Computed values

[rVV10+U] LiRuF6 in No. 148: calculated band-gap energy = 1.2 eV
[rVV10] GaBrCl2 in No. 1: volume per atom = 25 Å^3/atom
[r²SCAN+rVV10] Ba4Sr2Se3Te3 in No. 2: volume per atom = 38 Å^3/atom
[r²SCAN+rVV10] InGa5BAs7 in No. 160: volume per atom = 22 Å^3/atom